Calculated properties

crystal, symmetry, system, functional, result, expt.
Ti₂O₃, No. 15, -, r2SCAN+U, elastic shear modulus 72 GPa; Young's modulus 191 GPa, "Ti2O3 (α-Al2O3 type, R-3c): shear modulus 93.92 GPa (300 K, Hill average of single-crystal constants, ultrasonic pulse)"
MgTi3N4, Pm-3m, "wavelength: 633, thickness: 10", "PBEsol, for the best-conducting or the mean polarisation", lowest plasmon energy ħω_p (highest-conductivity or averaged polarization) 1.73 eV, -